{"compound": "cubic BiPdS", "space_group": "P213", "method": "r²SCAN+rVV10", "formation energy per atom [eV/atom]": -0.41}